Au3TiZn2 (P4/mmm), (110) surface plane, 10.8 Å film
functional: SCAN+rVV10
remark: doubtful
spin polarization near the Fermi level: 22.89 %